Simulation summary

* gaseous PtF5, name: platinum pentafluoride: ωB97M-V without VV10//ωB97X-D3(BJ) dipole moment 1.63 D
* gaseous SiH2(NSi2H6), name: (disilylamido)dihydridosilicon: ωB97M-V without VV10//ωB97X-D3(BJ) dipole moment 0.27 D
* gaseous Hf(C2H5)F3: ωB97X-D3(BJ) dipole moment 1.25 D
* gaseous GaCl2(hfac), hfac: hexafluoroacetylacetonato: PBE0-D3(BJ) dipole moment 2.99 D, HOMO energy level -8.95 eV, calculated ΔE_HOMO-LUMO 5.13 eV, zero-point vibrational energy 185.5 kJ/mol, standard absolute molar entropy, 298 K 545 J/(mol K), calculated harmonic wavenumber of the strongest IR absorption band 1251 1/cm
* isolated Sr⁰–Tc⁰ atom pair, lowest electronic state found, positive if the Tc end is positive: scalar-relativistic r2SCAN dipole moment with the atoms 0.7 Å apart 0.08 D, dipole moment with the atoms 0.8 Å apart -0.56 D, dipole moment with the atoms 0.9 Å apart -0.38 D, dipole moment with the atoms 1 Å apart 0.18 D, dipole moment with the atoms 1.1 Å apart 0.27 D, dipole moment with the atoms 1.2 Å apart 0.31 D
* gaseous AlCl2(SMe), name: dichloro(methanethiolato)aluminium: ωB97M-V without VV10//ωB97X-D3(BJ) dipole moment 1.95 D
* gaseous Ga(OAc)3, name: tris(acetato)gallium: ωB97M-V without VV10//ωB97X-D3(BJ) dipole moment 0.14 D
* isolated V⁰–Kr⁰ atom pair, lowest electronic state found, positive if the Kr end is positive: scalar-relativistic r2SCAN dipole moment with the atoms 0.6 Å apart 2.81 D, dipole moment with the atoms 0.7 Å apart 2.16 D, dipole moment with the atoms 0.8 Å apart 1.61 D, dipole moment with the atoms 0.9 Å apart 0.69 D, dipole moment with the atoms 1 Å apart 0.25 D, dipole moment with the atoms 1.1 Å apart 0.09 D
* gaseous BMe3: PBE0-D3(BJ) dipole moment 0.00 D, HOMO energy level -8.50 eV, calculated ΔE_HOMO-LUMO 8.29 eV, zero-point vibrational energy 295.4 kJ/mol, standard absolute molar entropy, 298 K 322 J/(mol K), calculated harmonic wavenumber of the strongest IR absorption band 1324 1/cm
* gaseous RuH(Me-amd)2(SiH3)(CO), Me-amd: N,N'-dimethylacetamidinate: ωB97X-D3(BJ) (remark: a species has a lower, rearranged form) dipole moment 5.69 D
* gaseous MgCp(OiPr): PBE0-D3(BJ) dipole moment 1.25 D, HOMO energy level -6.71 eV, calculated ΔE_HOMO-LUMO 6.17 eV, zero-point vibrational energy 476.0 kJ/mol, standard absolute molar entropy, 298 K 450 J/(mol K), calculated harmonic wavenumber of the strongest IR absorption band 1272 1/cm
* gaseous Ti(SiH2Br)Br3: ωB97X-D3(BJ) dipole moment 1.21 D
* isolated Se⁰–Tl⁰ atom pair, lowest electronic state found, positive if the Tl end is positive: scalar-relativistic r2SCAN dipole moment with the atoms 0.35 Å apart -3.90 D, dipole moment with the atoms 0.4 Å apart -3.53 D, dipole moment with the atoms 0.45 Å apart -0.27 D, dipole moment with the atoms 0.5 Å apart 3.54 D, dipole moment with the atoms 0.6 Å apart 1.74 D, dipole moment with the atoms 0.7 Å apart 0.02 D
* isolated As⁰–Cd⁰ atom pair, lowest electronic state found, positive if the Cd end is positive: scalar-relativistic r2SCAN dipole moment with the atoms 0.3 Å apart -1.49 D, dipole moment with the atoms 0.35 Å apart -0.71 D, dipole moment with the atoms 0.4 Å apart -2.05 D, dipole moment with the atoms 0.45 Å apart 1.72 D, dipole moment with the atoms 0.5 Å apart -2.21 D, dipole moment with the atoms 0.6 Å apart -3.13 D
* isolated C⁰–Cr⁰ atom pair, lowest electronic state found, positive if the Cr end is positive: scalar-relativistic r2SCAN dipole moment with the atoms 0.1 Å apart 3.59 D, dipole moment with the atoms 0.125 Å apart 3.58 D, dipole moment with the atoms 0.15 Å apart 3.46 D, dipole moment with the atoms 0.2 Å apart 3.11 D, dipole moment with the atoms 0.25 Å apart 2.68 D, dipole moment with the atoms 0.3 Å apart 2.10 D
* gaseous StBu, name: tert-butanethiyl radical: ωB97M-V without VV10//ωB97X-D3(BJ) dipole moment 1.82 D
* gaseous Hf(NMe2)3(hfac), hfac: hexafluoroacetylacetonato: PBE0-D3(BJ) dipole moment 0.74 D, HOMO energy level -5.85 eV, calculated ΔE_HOMO-LUMO 2.89 eV, zero-point vibrational energy 819.4 kJ/mol, standard absolute molar entropy, 298 K 764 J/(mol K), calculated harmonic wavenumber of the strongest IR absorption band 1244 1/cm
* gaseous CH2F2: PBE0-D3(BJ) electric dipole moment 1.89 D, HOMO energy level -9.94 eV, calculated E_LUMO − E_HOMO 9.86 eV, ZPE 86.3 kJ/mol, S⦵ at 298 K 246 J/(mol K)
* isolated K⁰–Hg⁰ atom pair, lowest electronic state found, positive if the Hg end is positive: scalar-relativistic r2SCAN dipole moment with the atoms 0.3 Å apart 3.20 D, dipole moment with the atoms 0.35 Å apart 0.67 D, dipole moment with the atoms 0.4 Å apart 2.66 D, dipole moment with the atoms 0.45 Å apart 0.08 D, dipole moment with the atoms 0.5 Å apart -1.54 D, dipole moment with the atoms 0.6 Å apart -4.22 D
* an isolated pair of neutral Co and In atoms, lowest electronic state found, positive if the In end is positive: scalar-relativistic r2SCAN dipole moment with the atoms 1.3 Å apart -1.17 D, dipole moment with the atoms 1.4 Å apart -0.79 D, dipole moment with the atoms 1.5 Å apart 0.39 D, dipole moment with the atoms 1.6 Å apart 0.36 D, dipole moment with the atoms 1.8 Å apart 0.18 D, dipole moment with the atoms 2 Å apart 0.00 D
* gaseous Ti(OMe)4(NH2Me): PBE0-D3(BJ) dipole moment 0.44 D, HOMO energy level -7.04 eV, calculated ΔE_HOMO-LUMO 6.49 eV, zero-point vibrational energy 614.0 kJ/mol, standard absolute molar entropy, 298 K 590 J/(mol K), calculated harmonic wavenumber of the strongest IR absorption band 1150 1/cm
* gaseous Hf(OSiH2OSiH2OSiH2CH3)(MeCp)2(CH3): ωB97X-D3(BJ) dipole moment 2.88 D
* an isolated pair of neutral Rb and Ru atoms, lowest electronic state found, positive if the Ru end is positive: scalar-relativistic r2SCAN dipole moment with the atoms 0.7 Å apart 0.16 D, dipole moment with the atoms 0.8 Å apart -0.79 D, dipole moment with the atoms 0.9 Å apart -0.58 D, dipole moment with the atoms 1 Å apart 0.21 D, dipole moment with the atoms 1.1 Å apart 0.27 D, dipole moment with the atoms 1.2 Å apart 0.55 D
* gaseous Ru(acac)(CO)2, name: (acetylacetonato)dicarbonylruthenium: ωB97M-V without VV10//ωB97X-D3(BJ) dipole moment 3.49 D
* gaseous Sn(C10H22Se2)Cl4 (C10H22Se2 has SMILES CCCC[Se]CC[Se]CCCC), from the crystal with space group C2/c, 2 formula units per primitive cell: rev-vdW-DF2 dipole moment 9.58 D, lowest harmonic vibrational frequency 25 1/cm, average Sn-Cl bond distance 2.419 Å, average Sn-Se bond distance 2.846 Å
* gaseous [In(NMe2)3]2: PBE0-D3(BJ) dipole moment 0.81 D, HOMO energy level -5.42 eV, calculated ΔE_HOMO-LUMO 4.94 eV, zero-point vibrational energy 1286.6 kJ/mol, standard absolute molar entropy, 298 K 837 J/(mol K), calculated harmonic wavenumber of the strongest IR absorption band 2927 1/cm
* gaseous TeMeCl: PBE0-D3(BJ) dipole moment 2.45 D, HOMO energy level -6.20 eV, calculated ΔE_HOMO-LUMO 3.99 eV, zero-point vibrational energy 98.6 kJ/mol, standard absolute molar entropy, 298 K 314 J/(mol K), calculated harmonic wavenumber of the strongest IR absorption band 376 1/cm
* isolated Rh⁰–La⁰ atom pair, lowest electronic state found, positive if the La end is positive: scalar-relativistic r2SCAN dipole moment with the atoms 0.8 Å apart 1.67 D, dipole moment with the atoms 0.9 Å apart -2.29 D, dipole moment with the atoms 1 Å apart 1.37 D, dipole moment with the atoms 1.1 Å apart 3.58 D, dipole moment with the atoms 1.2 Å apart 4.55 D, dipole moment with the atoms 1.3 Å apart 4.85 D
* gaseous WHF4, name: tetrafluorohydridotungsten: ωB97M-V without VV10//ωB97X-D3(BJ) dipole moment 0.24 D
* gaseous AlMe3(NCMe), name: (acetonitrile)trimethylaluminium: ωB97M-V without VV10//ωB97X-D3(BJ) dipole moment 8.01 D
* gaseous YCp2(tBu): PBE0-D3(BJ) dipole moment 1.82 D, HOMO energy level -5.19 eV, calculated ΔE_HOMO-LUMO 3.99 eV, zero-point vibrational energy 751.7 kJ/mol, standard absolute molar entropy, 298 K 532 J/(mol K), calculated harmonic wavenumber of the strongest IR absorption band 2939 1/cm
* gaseous MoO(NEtMe)4: PBE0-D3(BJ) dipole moment 2.51 D, HOMO energy level -5.53 eV, calculated ΔE_HOMO-LUMO 3.91 eV, zero-point vibrational energy 1171.5 kJ/mol, standard absolute molar entropy, 298 K 698 J/(mol K), calculated harmonic wavenumber of the strongest IR absorption band 2979 1/cm